Calculated properties

* (111)-oriented cubic La₃Ag surface (Pm3̄m): r²SCAN+rVV10 (remark: perhaps lowered by a distortion) specific surface energy 0.92 J m-2
* (111)-oriented cubic VWTc₂ surface (Fm3̄m): DFT-PBEsol specific surface energy 3.24 J m-2